DFT results

With r²SCAN, we obtain for the (011) surface of SrCuScTe3 in Cmcm a surface energy of 0.35 J/m2.